At the a mean-field microkinetic model on optB88-vdW//rev-vdW-DF2 (worse than guessing on published processes) level, thermal-mode ALD Ir on Ir(111) (precursor: IrH(PF3)4, co-reactant: O2) (doses: 10 Pa for 2 s then 100 Pa for 10 s, with 5 s purges) (remark: this model missed its lab check; no growth of Ir; that may be false, as this functional puts deposition too far uphill; not yet steady; the outcome rests on a by-product's vapour pressure, which is very unsure) shows a net Ir growth per cycle at 400 °C of 0.065 atoms/nm².